Simulation summary

Crystal  Space group  Functional  Perceptual lightness L*  Redness (a*)  b* coordinate in CIELAB colour space  Metric chroma C*ab
Sn3Sb2Se6  P-3  r2SCAN+rVV10  71  2  -3  3